{"formula": "monoclinic HfO₂", "case": "Ti_{Hf}–S_{O} pair, O site (3 × Hf, 2.04–2.14 Å), q = +2", "xc": "DFT (r2SCAN)", "net Bader charge of one oxygen atom located 1.9 Å from the centre of the defect [e]": -1.20, "Bader charge of one O atom 2.2 Å from the defect center (lower value of the 2 types at that distance) [e]": -1.33, "Bader charge of one O atom 2.2 Å from the defect center (higher value of the 2 types at that distance) [e]": -1.27, "net Bader charge of one oxygen atom located 2.7 Å from the centre of the defect [e]": -1.30, "net Bader charge of one hafnium atom located 2.8 Å from the centre of the defect [e]": 2.61, "net Bader charge of one oxygen atom located 2.9 Å from the centre of the defect [e]": -1.28}